- alpha-alumina, substitutional Ca impurity at the Al site paired with a missing O atom, charge 0, spin 1/2, about C1 symmetry, nucleus: O with 4 Al at 1.85 to 1.98 Å, 1.96 Å from the atom with the most spin: r²SCAN on HSE06 geometries (remark: in a test radical the isotropic part was over 25% off the all-electron value) ¹⁷O hyperfine coupling (Axx + Ayy + Azz)/3 -50.9 MHz, electron–nuclear dipolar coupling constant T for ¹⁷O (A∥ = A_iso + 2T) -7.40 MHz